First-principles data

An ultrathin sheet of Al4TeSe2S (+1% in-plane uniaxial strain perpendicular to the shortest lattice vector) was studied in PBE0@PBE, where its calculated min. direct gap equals 2.902 eV.
monoclinic H12CrAs4Cl2I in C2/m was studied in PBEsol, where its crystal density equals 2.441 g/cm^3, its avg. NN distance rNN equals 1.700 angstrom, its lattice parameter a equals 10.73 angstrom, its lattice parameter b equals 9.478 angstrom, its unit-cell edge length c equals 8.040 angstrom and its angle β between the conventional lattice vectors a and c equals 110.8 °.
cubic GeZrO3 in Pm-3m was studied in PBE, where its crystal density equals 5.033 g/cm^3, its avg. NN distance rNN equals 2.230 angstrom, its lattice parameter a equals 4.119 angstrom and its ⟨d⟩ from the Zr site to its 6 NNs equals 2.060 angstrom.
Within CHGNet 0.3.0 (machine-learned potential), hexagonal HfMoN2 in P-6m2 ((11-20) biaxial strain, ε = +1.5%) is found to have a mean atomic volume of 10.8 Å³/atom.
rock-salt LaTe in Fm-3m was studied in r²SCAN+D3(BJ), where its D(E) averaged from about 0.2 eV below to about 0.2 eV above EF equals 0.673 states/eV per atom and its avg. Fermi velocity vF equals 6.739 10⁵ m/s.
rhombohedral ZrNb6N7 in R-3m was studied in PET-OMat-S (machine-learned potential), where its mean atomic volume equals 11.2 Å³/atom.
cubic Ca3AsF3 in Pm-3m was studied in PBEsol (remark: without LO-TO splitting), where its highest-frequency Γ mode without LO–TO splitting equals 354 cm⁻¹.
hexagonal-diamond Ge in P63/mmc (+2.4% biaxial strain in the (10-10) plane) was studied in GFN1-xTB (tight binding), where its energy relative to the unstrained structure equals 10.75 meV/atom and its avg. in-plane stress (+ = tension) equals 2.893 GPa.
tetragonal LuNiCuAs in I4_1/amd was studied in PBE, where its mean atomic volume equals 16.0 Å³/atom.
RuIrCo2 in C2/m (-0.8% uniaxial strain along [010]) was studied in PBE, where its longest Co bond length in the first coordination shell equals 2.673 angstrom and its ⟨ε⊥⟩ equals 0.195 %.
In experiments on RuAl2 (Fddd) at ambient pressure, the density is 6.206 g/cm³ (X-ray). Within PBE, tetragonal RuAl2 in I4/mmm (P = 4 GPa) is found to have a lattice parameter a of 3.127 angstrom, a unit-cell edge length c of 8.402 angstrom, a crystal density of 6.268 g/cm^3, an avg. NN distance rNN of 2.587 angstrom, a minimum first-shell distance around Al of 2.587 angstrom and a longest Al bond length in the first coordination shell of 3.127 angstrom.
Within PBE+D3(BJ), orthorhombic WMoS3Te in Imm2 ((010) biaxial strain, ε = -0.75%) is found to have a longest Mo bond length in the first coordination shell of 2.413 angstrom and an out-of-plane strain normal to (010) of 0.294 %.
Within PBEsol, alpha-PbO2-type SnO2 in Pbcn is found to have a longest O bond length in the first coordination shell of 2.115 angstrom.
Within PBE+U, trigonal CuMnAlF6 in P-31c is found to have an E_f of -2.92 eV atom⁻¹.
trigonal In3GaN4 in P3m1 was studied in PBEsol, where its GH equals 59.61 GPa, its VRH Young's modulus equals 157.1 GPa, its elastic stiffness constant C11 equals 224.2 GPa, its elastic stiffness constant C12 equals 105.9 GPa, its elastic stiffness constant C13 equals 92.24 GPa and its elastic stiffness constant C33 equals 263.9 GPa.
orthorhombic Mg6LaCu in Amm2 (P = 1.5 GPa) was studied in PBE, where its calculated bandgap equals 0.00 eV.
cubic Rb2MoO4 in Fd-3m was studied in PBEsol, where its calculated min. direct gap equals 4.602 eV.
Within r²SCAN, an ultrathin sheet of GeTe is found to have a lowest zone-centre optic mode frequency (negative when imaginary) of 61.04 cm⁻¹.
Within PBE, orthorhombic KNaNiF4 in Fmm2 (-1.5% (001) biaxial strain, out-of-plane dimension fixed) is found to have a conduction-band effective mass of 8.01 m_0.
trigonal Zn4HgSnS6 in P-3m1 was studied in PET-OMat-S (machine-learned potential), where its mean atomic volume equals 18.9 Å³/atom.
Fe5W3 in Im-3m was studied in PBE, where its E_f equals 0.16 eV atom⁻¹.
Within r²SCAN, monoclinic Ga3As2Sb in Cm is found to have a crystal density of 5.373 g/cm^3, an avg. NN distance rNN of 2.485 angstrom, a lattice parameter a of 21.40 angstrom, a lattice parameter b of 4.124 angstrom, a unit-cell edge length c of 7.141 angstrom and an angle β between the conventional lattice vectors a and c of 109.4 °.
monoclinic In2AlBN4 in Cm was studied in PBE, where its ⟨d⟩ from the In site to its 4 NNs equals 2.148 angstrom.
Within PBE0, trigonal SnSiC2 in P3m1 is found to have a calculated bandgap of 3.02 eV.